Computed values

Within r²SCAN+D3(BJ), a neutral Te vacancy (site 2 of 8) in SnGeSb4Te8 in Pm (28-atom cell) is found to have an average outward relaxation of the first-neighbor shell around the defect of -0.103 Å and a largest host-atom relaxation distance of 0.423 Å.
Within DFT (PBEsol), neutral Ru on the Cr site in CrRuFeGe in No. 160 (32 atoms per supercell) is found to have an average outward relaxation of the first-neighbor shell around the defect of 0.028 Å and a largest host-atom relaxation distance of 0.050 Å.